When the (001) surface of Co (space group Fm-3m) (14.1 Å film) is calculated with PET-OMat-S (machine-learned potential), the γ_surf is 2.60 J/m². Measurements on Co (Fm-3m) find a mean surface energy of 1.95 J/m² (solid-vapour, near melting point). When the monoclinic Cs2PdI2F4 (100) surface (space group C2/m, #12) (film 8.8 angstroms in thickness) is calculated with DFT (PBE), the γ_surf is 0.11 J/m². We ran DFT (PBE) on the (110) surface of chalcopyrite MgSiP2 (space group I-42d) (12.2 Å film) and found that its γ_surf is 0.78 J/m². When the (010) surface of HfZrO4 (space group P21/m) (5.4 Å film) is calculated with DFT-LDA (remark: doubtful: it includes the strain energy of another functional's geometry), the γ_surf is 2.27 J/m². We ran DFT (PBE) on the trigonal TiMoC (11-20) surface (space group P3m1, #156) (film 4.5 angstroms in thickness) (remark: doubtful: it includes the strain energy of another functional's geometry) and found that its γ_surf is 3.10 J/m². When the ferroelectric NaNO2 (010) surface (film 5.4 angstroms in thickness) is calculated with r2SCAN meta-GGA, the γ_surf is 0.42 J/m². When the (001) surface of NiB (space group Cmcm) (7.4 Å film) is calculated with DFT (PBEsol), the γ_surf is 2.84 J/m². We ran DFT (PBE) on the rhombohedral AuCrS2 (11-20) surface (space group R-3m, #166) (film 5.3 angstroms in thickness) and found that its γ_surf is 0.68 J/m².